Simulation summary

Within PBEsol+SOC, the (100) facet of MnFeAl2 in I-4m2 (3.6 Å thick film) is found to have a WF of 3.68 eV.
Cu substituting for Pt (site 2 of 4) in CaY3Pt8 in P3m1 (1 in 24) was studied in DFT (PBEsol), where its DOS within ~0.4 eV of EF equals 0.599 states/eV per atom.
A substitutional Se impurity at the S site (Se(S)) (next to 1 Ca and 3 Mo) in Chevrel phase CaMo6S8 (1 in every 16 substituted) was studied in SCAN+rVV10, where its DOS within ~0.4 eV of EF equals 0.500 states/eV per atom.
The (100) facet of CaRu2As2 in I4/mmm (6.2 Å thick film) was studied in MGGAC, where its DOS within ~0.2 eV of EF equals 0.548 states/eV per atom.
MgPtPdGe in F-43m was studied in DFT (PBEsol), where its atomic volume equals 15.1 Å³ per atom.
Within PET-OMat-S (machine-learned potential), Sb substituting for Bi (site 2 of 2) in Sr3BiO6 in R-3 (1 in 4) is found to have a substitution energy E_sub of -2.42 eV.
Within rev-vdW-DF2, a substitutional Bi impurity at the As site (Bi(As)) in Sc4Sb2AsTe in P2/m (1 in every 4 substituted) is found to have a DOS within ~0.4 eV of EF of 0.370 states/eV per atom.
Within PBEsol+DMFT, the (11-20) facet of Fe6Co in R-3 (5.2 Å thick film) is found to have a largest lasting magnetic moment of any d shell in the paramagnetic regime of 2.519 Bohr magnetons and a max. instantaneous d moment of 2.746 Bohr magnetons.
Rh5Si3 in Pbam was studied in DFT (r2SCAN), where its atomic volume equals 13.3 Å³ per atom.
The (100) facet of Mo2Rh2Pt5 in C2/m (12.4 Å thick film) was studied in r2SCAN+SOC, where its WF equals 5.03 eV.
Within DFT (r2SCAN), the (100) facet of CdZn2STe2 in I-4m2 (8.4 Å thick film) is found to have a CBM depth below vacuum of 3.79 eV.
Rh2In3 in P-3m1 was studied in DFT (r2SCAN), where its ΔHf equals -0.46 eV/atom.